Calculated properties

With r2SCAN+rVV10, we obtain for Hf₅Ta (P6̄2m, No. 189) a volume of 21.4 Å³ per atom.
With PBEsol, we obtain for Ti₂V₂C₃ (R3m, No. 160) (+1% biaxial strain in the (0001) plane) a volume of 10.5 Å³ per atom.